DFT (r2SCAN) gives Ti₆FeCo (Amm2) a Ti 3d partial density of states at the Fermi level per eV per Ti atom of 0.94, a Fe 3d partial density of states at the Fermi level per eV per Fe atom of 0.50 and a Co 3d partial density of states at the Fermi level per eV per Co atom of 0.59.

DFT (r2SCAN) gives ScMg₂In₃ (P1̄) a Sc 3d partial density of states at the Fermi level per eV per Sc atom of 1.08, an In 5s partial density of states at the Fermi level per eV per In atom of 0.075 and an In 5p partial density of states at the Fermi level per eV per In atom of 0.36.

DFT (r2SCAN) predicts that Y₄Ga₃Si (Pmm2) has an Y 4d partial density of states at the Fermi level per eV per Y atom of 0.72, a Ga 4s partial density of states at the Fermi level per eV per Ga atom of 0.008, a Ga 4p partial density of states at the Fermi level per eV per Ga atom of 0.24 and a Si 3p partial density of states at the Fermi level per eV per Si atom of 0.12.

DFT (r2SCAN) gives Ca₃Cu₃Ga (C2/m) a Ca 3d partial density of states at the Fermi level per eV per Ca atom of 0.50, a Cu 3d partial density of states at the Fermi level per eV per Cu atom of 0.087, a Ga 4s partial density of states at the Fermi level per eV per Ga atom of 0.044 and a Ga 4p partial density of states at the Fermi level per eV per Ga atom of 0.97.